Simulation summary

When a Ga atom (bonded to 4 O; 3.03 Å from the defect) at an O vacancy (charge 0; the missing O was bonded to 1 In, 1 Ga and 1 Zn; nearest metals In at 1.7 Å, Ga at 1.7 Å, Zn at 2.4 Å, Ga at 3.0 Å and Zn at 3.7 Å) in a-InGaZnO₄ at a low density of 4.75 g/cm³ is calculated with HSE06 on r2SCAN geometries (remark: such values missed their lab check; a learned potential made the glass), the ⁷¹Ga NMR quadrupolar coupling parameter C_Q is 13.4 MHz.